r2SCAN meta-GGA gives a (130) slab of orthorhombic RbGd₂CuS₄ in No. 63 (top layer a half layer of Cu, then Rb) a moment within spheres of topmost atoms (Gd) of 6.95 μB.

r²SCAN+U gives a (111) slab of orthorhombic CrO in No. 66 (top layer O, then 2 Cr) a moment within spheres of topmost atoms (Cr) of 2.77 μB.

r2SCAN meta-GGA gives a (100) slab of B2 GdCu (top layer a half layer of Cu, then Gd) a moment within spheres of topmost atoms (Gd) of 7.12 μB.

r2SCAN meta-GGA gives the (10-10) surface of Ba3CaRu2O9 in P63/mmc (ending in 2 Ba (out of Ba2Ru2) over 2 O, 2 O, 2 Ru (out of Ba2Ru2) and 4 O) a moment within spheres of topmost atoms (Ru) of 1.32 μB.

r2SCAN meta-GGA gives a (110) slab of NaCl-type CeN (top layer a half layer of CeN, then CeN) a moment within spheres of topmost atoms (Ce) of 0.82 μB.

r²SCAN+U predicts that the (100) surface of WOF3 in P212121 (ending in F (out of OF) over F, F, W, O (out of OF), OF, W, F, F, F, F, W, OF and OF) has a moment within spheres of topmost atoms (W) of 0.43 μB.

r2SCAN meta-GGA gives the (10-10) surface of Ce2CoSi3 in P6/mmm (ending in half a plane of Ce over 2 Si) a moment within spheres of topmost atoms (Ce) of 0.95 μB and a moment within spheres of topmost atoms (Co) of 1.19 μB.

r²SCAN+U predicts that a (101̄) slab of monoclinic FeB₄O₇ in No. 11 (top layer O, then B) has a moment within spheres of topmost atoms (Fe) of 3.40 μB.

r²SCAN+U gives a (001) slab of triclinic SrZnNi(PO₄)₂ in No. 2 (top layer Sr, then O) a moment within spheres of topmost atoms (Ni) of 1.70 μB.

r2SCAN meta-GGA predicts that a (112̄0) slab of hexagonal La₂In in No. 187 (top layer La₂In, then La₂In) has a moment within spheres of topmost atoms (La) of 0.16 μB.

r²SCAN+U gives a (100) slab of cubic RbMnCl₃ in No. 221 (top layer a half layer of RbCl, then MnCl₂) a moment within spheres of topmost atoms (Mn) of 4.38 μB.

r2SCAN meta-GGA gives a (111) slab of cubic CmPt₂ in No. 227 (top layer a half layer of Pt, then Cm) a moment within spheres of topmost atoms (Cm) of 6.87 μB.

r2SCAN meta-GGA gives a (0001) slab of hexagonal Ba₃YRu₂O₉ in No. 194 (top layer a half layer of Y, then 3 O) a moment within spheres of topmost atoms (Ru) of 1.18 μB.

r²SCAN+rVV10 gives a (110) slab of cubic AgCr₂Te₄ in No. 227 (top layer a half layer of Cr, then Te) a moment within spheres of topmost atoms (Cr) of 3.49 μB.

r²SCAN+U gives the (010) surface of Fe2(SeO4)3 in P21/c (ending in O (out of Se2O3) over 2 O, O, half a plane of Se, O, Se2O2 (out of Se2O3), O, 2 O, 2 Fe, O, 2 O, O, 2 Fe, 2 O, O, Se2O3, O, 2 O, O and 2 Se) a moment within spheres of topmost atoms (Fe) of 3.80 μB.

r2SCAN meta-GGA gives a (112) slab of tetragonal Ag₂Cu₂O₃ in No. 141 (top layer a half layer of AgCuO₂, then AgCuO) a moment within spheres of topmost atoms (Cu) of 0.49 μB.